{"compound": "monoclinic Nb₂S₅", "space_group": "P2₁/m", "method": "r²SCAN", "magnetic moment per atom [μB per atom]": 0.00}
{"compound": "orthorhombic Ga₃Se₄", "space_group": "Pnma", "method": "r2SCAN+rVV10", "magnetic moment per atom [μB per atom]": 0.00}
{"compound": "monoclinic TbTiVN₄", "space_group": "P2₁/c", "method": "r²SCAN", "remark": "4f moments left out", "magnetic moment per atom [μB per atom]": 0.00}
{"compound": "tetragonal ZnCr₂ZrSe₆", "space_group": "I4₁/amd", "method": "r2SCAN+rVV10", "magnetic moment per atom [μB per atom]": 0.00}
{"compound": "monoclinic In₇Ge₃", "space_group": "C2/m", "method": "r²SCAN", "magnetic moment per atom [μB per atom]": 0.00}
{"compound": "Lu(BH4)3", "space_group": "Fm-3c", "method": "r²SCAN", "magnetic moment per atom [μB per atom]": 0.00}
{"compound": "monoclinic Na₂Ti₅Se₈", "space_group": "Cm", "method": "r²SCAN", "remark": "the magnetic order is undecided", "magnetic moment per atom [μB per atom]": 0.14}
{"compound": "tetragonal ordered Ge₀.₄Si₀.₆Se", "space_group": "P4̄m2", "method": "r2SCAN+rVV10", "magnetic moment per atom [μB per atom]": 0.00}
{"compound": "trigonal NiScSe", "space_group": "P3", "method": "r2SCAN+rVV10", "remark": "the magnetic order is undecided", "magnetic moment per atom [μB per atom]": 0.15}
{"compound": "tetragonal CaCuZnMnSe₄", "space_group": "P4/nmm", "method": "r²SCAN", "remark": "the magnetic order is undecided", "magnetic moment per atom [μB per atom]": 0.50}
{"compound": "rhombohedral LuZrCN", "space_group": "R3m", "method": "r²SCAN", "magnetic moment per atom [μB per atom]": 0.00}
{"compound": "hexagonal NaBaP", "space_group": "P6₃/mmc", "method": "r²SCAN", "magnetic moment per atom [μB per atom]": 0.00}
{"compound": "hexagonal YZr₂Te₃", "space_group": "P6₃/mmc", "method": "r2SCAN+rVV10", "magnetic moment per atom [μB per atom]": 0.00}
{"compound": "NiAuTe", "space_group": "C2/m", "method": "r2SCAN+rVV10", "magnetic moment per atom [μB per atom]": 0.00}
{"compound": "rhombohedral Y₂W₂Fe₃Co₁₂", "space_group": "R3̄m", "method": "r²SCAN", "magnetic moment per atom [μB per atom]": 1.34}
{"compound": "orthorhombic Ag₂Zn₂S₃", "space_group": "F222", "method": "r2SCAN+rVV10", "magnetic moment per atom [μB per atom]": 0.00}